Sc$_{3}$CrO$_{6}$ (space group R$\bar{3}$)
functional: PBE0
remark: the highest of several in any direction
LO phonon at Γ: 751 cm⁻¹

cubic perovskite RbCoF$_{3}$
functional: DFT-PBEsol
remark: the highest of several
LO phonon at Γ: 446 cm⁻¹

tausonite (SrTiO$_{3}$)
functional: PBE0
remark: the highest of several
LO phonon at Γ: 786 cm⁻¹

orthorhombic Al$_{2}$W$_{3}$O$_{12}$
functional: revPBE+D3
remark: D3 may have made this false; the highest of several in any direction
LO phonon at Γ: 1031 cm⁻¹

Ba₂CuTeO₆ (space group C2/m)
functional: DFT-PBE
remark: it relaxed far from the starting structure; the highest of several in any direction
LO phonon at Γ: 638 cm⁻¹

K2CrO4 (space group Pnma)
functional: r²SCAN+D4
remark: the highest of several in any direction
LO phonon at Γ: 993 cm⁻¹

monoclinic KLuW$_{2}$O$_{8}$
functional: DFT (r2SCAN)
remark: the highest of several in any direction
LO phonon at Γ: 944 cm⁻¹

LiV$_{3}$O$_{8}$ (space group P2$_{1}$/m)
functional: r²SCAN0
remark: the highest of several in any direction
LO phonon at Γ: 1140 cm⁻¹